DFT results

low-density amorphous structure of InGaZnO₄ at 5.53 grams per cubic centimetre, Zn atom (bonded to 4 O; 2.29 Å from the defect) at interstitial H (charge +1; as a hydroxyl; nearest metals Zn at 2.3 Å, Ga at 2.5 Å, In at 2.6 Å, Zn at 2.8 Å and In at 2.9 Å)
functional: LAK on r2SCAN geometries
remark: such values missed their lab check; a learned potential made the glass
⁶⁷Zn NMR quadrupolar coupling parameter C_Q: -13.1 MHz